Simulation summary

* 3C-SiC [F-43m], Al on Si's site, charge -1, no free-carrier scattering, 1e20 defects/cm³: HSE06 (partly with r2SCAN force constants) + T-matrix and Boltzmann transport (remark: the same calculation in r2SCAN missed its lab check on dopants that give free carriers; the defect's scattering is probably a little low) avg. phonon-defect relaxation rate 1/τ$_{def}$ (f = 2 THz) 0.012 ns⁻¹, avg. phonon-defect relaxation rate 1/τ$_{def}$ (f = 3 THz) 0.058 ns⁻¹, avg. phonon-defect relaxation rate 1/τ$_{def}$ (f = 4 THz) 0.20 ns⁻¹, avg. phonon-defect relaxation rate 1/τ$_{def}$ (f = 6 THz) 1.8 ns⁻¹, avg. phonon-defect relaxation rate 1/τ$_{def}$ (f = 8 THz) 14 ns⁻¹, avg. phonon-defect relaxation rate 1/τ$_{def}$ (f = 12 THz) 19 ns⁻¹